Simulation summary

Cs2MgH2F2 [I4/mmm], wavelength: 248, thickness: 2000, diameter: 50, bias: 3, gap: HSE06, bands: semilocal
functional: a photodiode's simulation (drift-diffusion, with HSE06's gap and AMSET on r2SCAN's bands)
bandwidth (BW) as a photodiode: 0.61 GHz
quantum efficiency η at λ = 248 nm: 85 %
product of 3 dB bandwidth and QE: 0.52 GHz
J_sat: 144.8 A/cm²

orthorhombic Ga2GeSbAs [Imm2], wavelength: 850, thickness: 800, diameter: 10, bias: 2.8, gap: HSE06, bands: hse06
functional: a photodiode's simulation (drift-diffusion, with HSE06's gap and carriers and r2SCAN+rVV10's spectrum)
bandwidth (BW) as a photodiode: 85.98 GHz
quantum efficiency η at λ = 850 nm: 96 %
product of 3 dB bandwidth and QE: 82.47 GHz
J_sat: 27822.8 A/cm²

tetragonal Cd4SnGe2SiAs8 [P-4], wavelength: 850, thickness: 800, diameter: 10, bias: 2.8, gap: HSE06, bands: hse06
functional: a photodiode's simulation (drift-diffusion, with HSE06's gap and carriers and r2SCAN+rVV10's spectrum)
bandwidth (BW) as a photodiode: 93.46 GHz
quantum efficiency η at λ = 850 nm: 96 %
product of 3 dB bandwidth and QE: 89.95 GHz
J_sat: 32736.0 A/cm²

cubic Tm2O3, wavelength: 213, thickness: 1200, diameter: 40, bias: 3, gap: HSE06, bands: semilocal, hole mobility: 3.5
functional: a photodiode's simulation (drift-diffusion from r2SCAN and HSE06, with an input set by hand)
remark: with an input set by hand
bandwidth (BW) as a photodiode: 8.70 GHz
quantum efficiency η at λ = 213 nm: 98 %
product of 3 dB bandwidth and QE: 8.50 GHz
J_sat: 1784.1 A/cm²